Calculated properties

Compound, Symmetry, Method, ΔEf [eV per atom]
V4C3N, R-3m, DFT-r2SCAN, -0.7
Ta4Mo3Os, Pmmm, DFT-r2SCAN, -0.3
La2NbVO6, P21/c, DFT-r2SCAN, -3.2
Sc4C2SBr, P-6m2, DFT-r2SCAN, -1.4
Y2HfTa2Ge4, P41, DFT-r2SCAN, -0.8
Ta2Ir2GaSb, I-42d, r2SCAN+rVV10, -0.6
Ti2TaC2Bi, P63/mmc, DFT-r2SCAN, -0.7
La2ThScNi4, P21/m, DFT-r2SCAN, -0.3
GdVAs30Te16Se32, Cm, r2SCAN+rVV10, -0.2
Sc3CO2, C2/m, DFT-PBEsol, -2.4
K3CuGeSi3, Pmn21, DFT-r2SCAN, -0.2
Er8Os5Cu3, P4/mmm, DFT-r2SCAN, -0.3
V7S8, P3121, DFT-r2SCAN, -1.3
ZrTiCo2, Fm-3m, DFT-r2SCAN, -0.3
ZnBe3Se4, C2, r2SCAN+rVV10, -0.9
Fe4B3, Immm, DFT-r2SCAN, 0.1